First-principles data

formula  space group  case  theory  remark  result
stannite Cu2HgSnS4  -  As_{Sn} defect, sublattice concentration 1/4  hybrid DFT (HSE06)  doubtful: a missing or small moment may come from starting with too little spin, or none  calculated gap between filled and empty levels 0.000 eV
nickel orthosilicate spinel  -  N_{O} defect, sublattice concentration 1/16  DFT (PBEsol)  -  calculated gap between filled and empty levels 0.000 eV
Mn2CoAl  F-43m  -  BLYP  doubtful: the moment doesn't fit the electron count, so bands are partly filled on this k-mesh  calculated gap between filled and empty levels 0.000 eV
triclinic InAl2B2As5  P1, #1  Va_{B}^0 defect (site 1 of 2), 30-atom simulation cell  DFT (PBEsol)  -  calculated gap between filled and empty levels 0.000 eV
cubic La5Ru3Ga2  I2_13, #199  Va_{La}^0 defect (16-fold site), 40-atom simulation cell  hybrid DFT (HSE06)  -  calculated gap between filled and empty levels 0.000 eV
monoclinic barium tungstate (BaWO4)  C2/c, #15  Co_{W} defect, sublattice concentration 1/4  r²SCAN+rVV10  -  calculated gap between filled and empty levels 0.649 eV
Ca4Bi6O13  Pm  K substituting for Ca, 1 in 8  GW (G0W0@r²SCAN)  -  calculated gap between filled and empty levels 1.618 eV
rhombohedral Y5Sc3As8  R-3m, #166  Sc_{Y}^0 defect (site 2 of 3), 32-atom simulation cell  DFT (PBEsol)  -  calculated gap between filled and empty levels 0.000 eV
trigonal Cd3Zn3SSe5  P3m1, #156  Va_{Se}^0 defect (site 2 of 5), 36-atom simulation cell  GW (G0W0@r²SCAN)  -  calculated gap between filled and empty levels 1.726 eV
rhombohedral Cd3Hg2S2Se3  R3m, #160  Zn_{Cd} defect (site 1 of 3), Zn doping level: 11.1%  DFT (PBEsol)  -  calculated gap between filled and empty levels 0.000 eV
Hf2SnS5Se  -  vanadium dopant on a Hf site (next to 6 S) in a sheet, sublattice concentration 1/6  DFT (PBEsol)  -  calculated gap between filled and empty levels 0.000 eV
trigonal YPt2B  P3_212, #153  Ir_{Pt} defect, sublattice concentration 1/18  TM  -  calculated gap between filled and empty levels 0.000 eV
triclinic TaNbAsP  P1, #1  Mo_{Nb} defect (next to 2 As and 4 P), sublattice concentration 1/12  hybrid DFT (HSE06)  -  calculated gap between filled and empty levels 0.000 eV
trigonal HfTi7Al2N6  P3m1, #156  B_{N} defect (site 1 of 6), B doping level: 16.7%  hybrid DFT (HSE06)  -  calculated gap between filled and empty levels 0.000 eV
Zn3S2Se  P-4m2  Bi substituting for Se, 1 in 8  DD-RSH-CAM  -  calculated gap between filled and empty levels 0.000 eV; largest spin moment on one atom 0.264 μB
Hf2ZrS4Se2  -  Nb_{Zr} defect in a sheet, sublattice concentration 1/4  hybrid DFT (HSE06)  -  calculated gap between filled and empty levels 1.054 eV; net spin moment of the cell 1 μB; largest spin moment on one atom 0.660 μB
trigonal InGaF6  P-31c, #163  Va_{In}^0 defect, 48-atom simulation cell  DD-r²SCANH  -  calculated gap between filled and empty levels 6.081 eV; net spin moment of the cell 3 μB; largest spin moment on one atom 0.507 μB
monoclinic Pb4SnSe2Te3  C2/m, #12  As_{Te} defect (site 2 of 2), sublattice concentration 1/9  DFT (PBEsol)  -  calculated gap between filled and empty levels 0.000 eV
rhombohedral K2PbCr2O8  R-3m, #166  Pb_{i}^0 defect, 26-atom simulation cell  mTASK  -  calculated gap between filled and empty levels 0.049 eV
SnSi6  C2/m  neutral Si vacancy (site 6 of 6), 42-atom cell  DFT (r2SCAN)  -  calculated gap between filled and empty levels 0.000 eV
monoclinic Sn2Ge2SSe7  Pm, #6  B_{Ge} defect (next to 2 S and 4 Se), sublattice concentration 1/4  DFT-LDA  -  calculated gap between filled and empty levels 0.000 eV
trigonal Cd5ZnS5Te  P3m1, #156  -  B3PW91  -  calculated gap between filled and empty levels 0.981 eV
wurtz-kesterite Li2ZnGeSe4  -  Br_{Se} defect (site 3 of 4), sublattice concentration 1/16  DD-PBE0  -  calculated gap between filled and empty levels 1.369 eV; net spin moment of the cell 1 μB; largest spin moment on one atom 0.237 μB
antifluorite Mg2Ge  Fm-3m  S substituting for Ge, 12.5% S  hybrid DFT (HSE06)  -  calculated gap between filled and empty levels 0.000 eV; largest spin moment on one atom 0.000 μB